Computed values

trigonal CdZn5Se4TeS (P3) by SOGGA11-X (remark: doubtful: it includes the strain energy of another functional's geometry) -> ΔH_mix relative to CdZn5Se4Te2 (P31m) and CdZn5Se4S2 (P31m) -0.958 meV atom⁻¹